Computed values

[hybrid DFT (HSE06)] interstitial O near the interface of amorphous Al2O3 on amorphous SiO2, 0.9 Å into the amorphous Al2O3 from interface 2, bonded to 4 Al at charge +2, bonded to 4 Al at charge -2 (remark: one site in one model; the glass itself may hold the carrier; the defect moves or rebonds away from this site; an unsure charge correction; this method missed its lab check): thermodynamic transition level ε(+2/0) relative to the valence band maximum of amorphous Al₂O₃ = 0.37 eV, depth of the (+2/0) defect level below the conduction band edge of amorphous Al₂O₃ = 5.07 eV, thermodynamic transition level ε(+2/0) relative to the valence band maximum of amorphous SiO₂ = 0.86 eV, depth of the (+2/0) defect level below the conduction band edge of amorphous SiO₂ = 6.62 eV